When CuAu-type NbIr is calculated with DFT-r2SCAN, the G is 110 GPa and the tensile modulus is 291 GPa. Measurements on it find a Young's modulus of 268 GPa (L1_0).
When Na<sub>2</sub>LiY<sub>2</sub>B<sub>3</sub>N<sub>6</sub> [Pn-3m, no. 224] is calculated with DFT-r2SCAN, the r2SCAN-calculated ε<sub>inf</sub> is 4.56.
When LaGdUO<sub>6</sub> [C2/m, no. 12] is calculated with DFT-r2SCAN, the E<sub>f</sub> is -3.66 eV per atom.
When the (100) surface of Sc3Al5O12 [Ia-3d] is calculated with DFT-r2SCAN (remark: may be polar), the E<sub>surf</sub> is 2.57 J/m2.
When TlLa2BiO7 [Imma] is calculated with DFT-r2SCAN, the volume is 15.2 Å³/atom.
We ran DFT-r2SCAN on the (010) surface of TaW3Ir4Pt4 [C2/m] and found that its work function φ is 5.10 eV.
We ran DFT-r2SCAN on Mg<sub>9</sub>Ir<sub>2</sub>Te<sub>59</sub>O<sub>130</sub> [P1, no. 1] and found that its E<sub>f</sub> is -1.24 eV per atom.
When Cs<sub>2</sub>Ca<sub>2</sub>SbAs [Pmma, no. 51] is calculated with DD-r2SCANH with spin-orbit coupling, the bandgap difference (lowest direct − fundamental, DD-r2SCANH) is 0.08 eV.
We ran DFT-r2SCAN on CaGeWO<sub>6</sub> [Pna2<sub>1</sub>, no. 33] and found that its G is 95 GPa and its tensile modulus is 236 GPa.
When Rb3MnRh2Sn4O14 [P-1] is calculated with DFT-HSE06, the calculated band gap E<sub>g</sub> is 3.12 eV.
When VSbS3 [R-3] is calculated with r2SCAN+rVV10, the calculated band gap E<sub>g</sub> is 0.20 eV.
When kesterite Cu<sub>2</sub>ZnSiTe<sub>4</sub> is calculated with r2SCAN+rVV10, the volume is 26.2 Å³/atom.
When Ta<sub>2</sub>NbB<sub>6</sub> [P6/mmm, no. 191] is calculated with DFT-PBEsol, the magnetic moment is 0.00 μB per atom.
We ran r2SCAN+U+rVV10 on Hg<sub>2</sub>Co<sub>12</sub>Si<sub>16</sub>O<sub>41</sub>Cl<sub>8</sub> [Cm, no. 8] and found that its volume is 13.6 Å³/atom.
When CuVS<sub>3</sub> [C222<sub>1</sub>, no. 20] is calculated with DFT-r2SCAN, the G is 10 GPa and the tensile modulus is 24 GPa.
We ran DFT-r2SCAN on GaSiO<sub>3</sub> [P-31m, no. 162] and found that its bulk modulus B is 159 GPa.